First-principles data

Rh at the Hf position in monoclinic HfO2 (N↑ − N↓ equivalent to 1 μB at q = -2 and 0 μB at q = -3, higher-lying local minimum at q = -3) was studied in HISS (remark: a lower electronic state was found; the host also self-traps holes; such values missed their lab check), where its vertical photoluminescence energy for hole capture at charge -3 equals 3.46 eV.